First-principles data

| Formula | Space group | System | Functional | Remark | Highest zone-center phonon [cm-1] |
|---|---|---|---|---|---|
| Sc₂SbSe | P4/mmm, #123 | on the lattice of In2SbSe | MACE-MPA-0 (machine-learned potential) | without LO-TO splitting | 161 |
| GeO | Imm2, #44 | at 1 GPa | optPBE-vdW | without LO-TO splitting | 573 |